Formula & Space group & measured & Theory & Result \\
\hline
MgGeO$_3$ & Pna2$_1$ & MgGeO3 (phase not stated): refractive index 1.755 (at 589 nm, middle principal value) & r2SCAN, of the electrons alone, at long wavelengths & refractive index n 1.930; n$_{max}$ − n$_{min}$ 0.014 \\
Zr$_2$Ga$_3$ & Fdd2 & - & DFT-r2SCAN & mass density 7.25 g cm⁻³; energy relative to competing phases -3 meV atom⁻¹; cohesive energy E$_c$ 4.67 eV atom⁻¹; total DOS at the Fermi energy 0.46 per eV per atom \\
B$_2$O$_3$ & Cmcm & - & DFT-r2SCAN & total magnetic moment per atom 0.0 μB per atom \\
AlOI & Pca2$_1$ & - & DFT-r2SCAN & electron effective mass m* 0.37 m_0 \\
Zr$_3$C$_2$ & C2/m & - & DFT-PBEsol & full-QHA α$_V$/3 at 300 K (PBEsol) 5.1 ppm/K; PBEsol percentage of the other modes' thermal expansion cancelled at 300 K by phonons that stiffen on expansion 0.0 % \\
CsSrAuHg3 & P3m1 & - & phonons alone in PBEsol, at 300 K & electron mean free path λ (300 K) 3.8 nm \\
NaAl(CN2)2 & C2/m & - & DFT-r2SCAN & optical permittivity ε$_{opt}$ 3.16 \\
ScRuP & P-62m & - & r2SCAN+rVV10, from the Fermi surface & directionally averaged Drude plasma energy 4.15 eV \\
TlTcO4 & Pnma & - & DFT-HSE06 & calculated minimum vertical gap between the valence and conduction bands 3.45 eV; calculated fundamental gap including spin–orbit effects 3.29 eV \\
InGa$_2$Se$_3$ & C2/c & - & r2SCAN+rVV10 & ΔE$_f$ -0.7 eV atom⁻¹ \\
Li$_3$VO$_4$ & P6$_3$mc & - & DFT-r2SCAN & piezoelectric d coefficient for hydrostatic loading 1.6 pC/N; minimum principal strain per unit electric field along the polar axis -4.3 pC/N; maximum shear piezoelectric coefficient 12.1 pC/N; largest squared coupling factor of the thickness-shear mode 8.5 % \\
PdIn2 & Fm-3m & - & DFT-r2SCAN & flat-surface solar absorptance 22 %; quasi-static Q$_{LSPR}$ (−ε$_1$/ε$_2$) at 633 nm 1.26; R(633 nm) 71 %; luminous transmittance in daylight (10 nm film) 36 %; polarization-dependent reflectance difference (633 nm) 0 points; E$_p$,mid/E$_p$,max of the three principal plasma energies 1 \\
Ac4Sb3Br & Pm-3m & - & r2SCAN+rVV10 & ΔE$_f$ -1.5 eV atom⁻¹ \\
CsCa$_2$V$_3$O$_{10}$ & P4/mmm & - & DFT-r2SCAN & minimum energy separation to the next conduction band for states near the CBM 0.16 eV; smallest energy separation to the next band among states near the valence band maximum 0.00 eV \\
K2Na(IO3)3 & P3c1 & - & DFT-r2SCAN & largest squared coupling factor of the longitudinal thickness mode 45.9 %; piezoelectric charge coefficient d$_{33}$ along the direction of its maximum 64.2 pC/N; maximum longitudinal piezoelectric stress coefficient 1.30 C m⁻²; maximum effective transverse piezoelectric coefficient e$_{31}$,f 0.57 C m⁻²; g$_{33}$,max 434.7 mV m/N; maximum piezoelectric energy-harvesting FOM (e$_{31}$,f)²/(ε_0ε_r) 2.5 GPa \\
K$_2$HfCl$_6$ & P2$_1$/c & - & DFT-r2SCAN & total magnetic moment per atom 0.0 μB per atom \\